HSE06 hybrid DFT run on LaYAl2O6 (I-42m) finished: calculated lowest direct band-gap energy E_dir = 5.195 eV
HSE06 hybrid DFT run on ordered PbZr0.5Hf0.5O3 (#99) finished: calculated lowest direct band-gap energy E_dir = 3.622 eV